First-principles data

compound & functional & remark & result \\
\hline
amorphous Mg/Ti-doped HfO2 (10 cation % Mg and 8 cation % Ti) & r²SCAN+rVV10 & a learned potential made the glass & density 8.734 g/cm³; Young's modulus 145 GPa; mean coordination of the cations 6.24; mean bond length 2.087 Å; formation energy -3.65 eV/atom \\
amorphous gallium-germanium-tellurium-selenium (5 at.% Ga, 40 at.% Ge, 34.1 at.% Te and 20.9 at.% Se) & a learned potential & - & density 5.088 g/cm³; number density 33.10 atoms/nm³; mean coordination 3.009 \\
amorphous In-Ga-Hf-O (cation ratio In:Ga:Hf = 64:23:13) & r²SCAN+rVV10 & a learned potential made the glass & density 6.917 g/cm³; Young's modulus 114 GPa; mean coordination of the cations 5.50; mean bond length 2.101 Å; formation energy -2.11 eV/atom \\
amorphous Sn-Ga-Zn-O (cation ratio Sn:Ga:Zn = 67:19:14) & r²SCAN+rVV10 & a learned potential made the glass & density 6.359 g/cm³; Young's modulus 128 GPa; mean coordination of the cations 5.50; mean bond length 2.034 Å; formation energy -1.78 eV/atom \\
amorphous Ge16Sb13Se71 & r²SCAN+rVV10 & a learned potential made the glass & density 4.525 g/cm³; Young's modulus 15.6 GPa; mean coordination 2.47; mean bond length 2.460 Å; formation energy -0.144 eV/atom \\
amorphous In-Sn-Ge-Zn-O (cation ratio In:Sn:Ge:Zn = 42:24:22:12) & r²SCAN+rVV10 & a learned potential made the glass & density 6.137 g/cm³; Young's modulus 102 GPa; mean coordination of the cations 5.33; mean bond length 2.053 Å; formation energy -1.75 eV/atom \\
amorphous Si-Al-La-O (cation ratio Si:Al:La = 60:25:15) & a learned potential & - & density 2.974 g/cm³; number density 68.47 atoms/nm³; mean coordination of the cations 4.49 \\
amorphous ITZO (Zn:In:Sn = 80:10:10) & r²SCAN+rVV10 & a learned potential made the glass & density 5.852 g/cm³; Young's modulus 102 GPa; mean coordination of the cations 4.44; mean bond length 2.016 Å; formation energy -1.60 eV/atom \\
amorphous germanium-arsenic-tellurium-sulfur (32 at.% Ge, 27 at.% As, 27 at.% Te and 14 at.% S) & r²SCAN+rVV10 & a learned potential made the glass & density 4.810 g/cm³; Young's modulus 28.4 GPa; mean coordination 2.90; mean bond length 2.511 Å; formation energy 0.00392 eV/atom \\
amorphous germanium-selenium (5 at.% Ge and 95 at.% Se) & r²SCAN+rVV10 & a learned potential made the glass & density 4.189 g/cm³; Young's modulus 11.6 GPa; mean coordination 2.10; mean bond length 2.362 Å; formation energy 0.0504 eV/atom \\
amorphous Al50La28Nb22 oxide & r²SCAN+rVV10 & a learned potential made the glass & density 4.621 g/cm³; Young's modulus 96.0 GPa; mean coordination of the cations 5.50; mean bond length 2.103 Å; formation energy -3.30 eV/atom \\
amorphous Ta-Ti-Hf-O (cation ratio Ta:Ti:Hf = 75:14:11) & r²SCAN+rVV10 & a learned potential made the glass & density 7.478 g/cm³; Young's modulus 98.5 GPa; mean coordination of the cations 5.78; mean bond length 1.978 Å; formation energy -3.12 eV/atom \\
amorphous Si59B41 oxynitride with 26% N & r²SCAN+rVV10 & a learned potential made the glass & density 2.274 g/cm³; Young's modulus 76.0 GPa; mean coordination of the cations 3.54; mean bond length 1.569 Å; formation energy -2.25 eV/atom \\
amorphous germanium-antimony-selenium-sulfur (19 at.% Ge, 7 at.% Sb, 13 at.% Se and 61 at.% S) & r²SCAN+rVV10 & a learned potential made the glass & density 3.075 g/cm³; Young's modulus 14.9 GPa; mean coordination 2.47; mean bond length 2.280 Å; formation energy -0.168 eV/atom \\
amorphous tin-germanium-tellurium-selenium (13 at.% Sn, 37 at.% Ge, 29 at.% Te and 21 at.% Se) & r²SCAN+rVV10 & a learned potential made the glass & density 5.418 g/cm³; Young's modulus 30.1 GPa; mean coordination 3.01; mean bond length 2.684 Å; formation energy -0.0763 eV/atom \\
amorphous Li-doped SiO2 (12 cation % Li) & r²SCAN+rVV10 & a learned potential made the glass & density 2.272 g/cm³; Young's modulus 68.0 GPa; mean coordination of the cations 3.92; mean bond length 1.662 Å; formation energy -2.93 eV/atom \\
amorphous silver-gallium-selenium (22 at.% Ag, 20 at.% Ga and 58 at.% Se) & r²SCAN+rVV10 & a learned potential made the glass & density 5.654 g/cm³; Young's modulus 34.0 GPa; mean coordination 3.81; mean bond length 2.578 Å; formation energy -0.313 eV/atom \\
amorphous tin-selenium (8 at.% Sn and 92 at.% Se) & r²SCAN+rVV10 & a learned potential made the glass & density 4.375 g/cm³; Young's modulus 13.5 GPa; mean coordination 2.17; mean bond length 2.425 Å; formation energy 0.00371 eV/atom \\
amorphous Hf/Sc-doped Ta2O5 (13 cation % Hf and 7 cation % Sc) & r²SCAN+rVV10 & a learned potential made the glass & density 7.534 g/cm³; Young's modulus 90.9 GPa; mean coordination of the cations 5.74; mean bond length 1.990 Å; formation energy -3.14 eV/atom \\
amorphous cobalt-boron (88 at.% Co and 12 at.% B) & r2SCAN meta-GGA & a learned potential made the glass & density 8.590 g/cm³; mean coordination 12.4; mean bond length 2.447 Å; formation energy 0.0785 eV/atom \\
amorphous zirconium-titanium (55 at.% Zr and 45 at.% Ti) & r2SCAN meta-GGA & a learned potential made the glass & density 5.784 g/cm³; mean coordination 12.0; mean bond length 3.065 Å; formation energy 0.137 eV/atom \\
amorphous cobalt-tungsten-boron (55 at.% Co, 15 at.% W and 30 at.% B) & r2SCAN meta-GGA & a learned potential made the glass & density 10.65 g/cm³; mean coordination 11.9; mean bond length 2.404 Å; formation energy 0.0203 eV/atom \\
amorphous Si35.3Ba5.3O26.8N32.7 & r²SCAN+rVV10 & a learned potential made the glass & density 3.256 g/cm³; Young's modulus 123 GPa; mean coordination of the cations 4.47; mean bond length 1.974 Å; formation energy -1.91 eV/atom \\
amorphous germanium-antimony-tellurium-selenium (14 at.% Ge, 29 at.% Sb, 13 at.% Te and 44 at.% Se) & r²SCAN+rVV10 & a learned potential made the glass & density 5.172 g/cm³; Young's modulus 20.5 GPa; mean coordination 2.68; mean bond length 2.628 Å; formation energy -0.124 eV/atom \\
amorphous Hf57Al26Zr17 oxynitride with 29% N & r²SCAN+rVV10 & a learned potential made the glass & density 7.779 g/cm³; Young's modulus 169 GPa; mean coordination of the cations 5.69; mean bond length 2.076 Å; formation energy -2.97 eV/atom \\
amorphous zirconium-nickel-phosphorus (47 at.% Zr, 28 at.% Ni and 25 at.% P) & r2SCAN meta-GGA & a learned potential made the glass & density 6.645 g/cm³; mean coordination 11.4; mean bond length 2.853 Å; formation energy -0.831 eV/atom \\
amorphous Bi-Si-Ti-O (cation ratio Bi:Si:Ti = 67:28:5) & r²SCAN+rVV10 & a learned potential made the glass & density 6.915 g/cm³; Young's modulus 52.4 GPa; mean coordination of the cations 4.96; mean bond length 2.132 Å; formation energy -1.96 eV/atom \\
amorphous Zr38Al37Y25 oxynitride with 25% N & r²SCAN+rVV10 & a learned potential made the glass & density 4.696 g/cm³; Young's modulus 138 GPa; mean coordination of the cations 5.45; mean bond length 2.103 Å; formation energy -3.02 eV/atom \\
amorphous Si-doped In2O3 (16 cation % Si) & r²SCAN+rVV10 & a learned potential made the glass & density 6.228 g/cm³; Young's modulus 104 GPa; mean coordination of the cations 5.34; mean bond length 2.098 Å; formation energy -1.99 eV/atom \\
amorphous In-Sn-W-O (cation ratio In:Sn:W = 57:26:17) & r²SCAN+rVV10 & a learned potential made the glass & density 6.895 g/cm³; Young's modulus 102 GPa; mean coordination of the cations 5.75; mean bond length 2.088 Å; formation energy -1.88 eV/atom \\
melt-quenched amorphous Al$_{0.93}$Si$_{0.07}$O$_{0.784}$N$_{0.501}$ & r²SCAN+rVV10 & a learned potential made the glass & density 3.064 g/cm³; Young's modulus 193 GPa; mean coordination of the cations 4.22; mean bond length 1.830 Å; formation energy -2.41 eV/atom \\
amorphous cobalt-hafnium-boron (65 at.% Co, 9 at.% Hf and 26 at.% B) & r2SCAN meta-GGA & a learned potential made the glass & density 9.258 g/cm³; mean coordination 11.8; mean bond length 2.429 Å; formation energy -0.0924 eV/atom \\